{"formula": "Ag₂ZnSe₄", "sg": "I4₁/a", "case": "on the lattice of Ag2CdSe4", "xc": "PBEsol", "D(E) averaged from about 0.4 eV below to about 0.4 eV above EF [states/eV per atom]": 0.379}
{"formula": "copper germanium selenide", "sg": "Cmc2₁", "xc": "r2SCAN", "remark": "without LO-TO splitting", "ω_max(Γ) [cm⁻¹]": 277}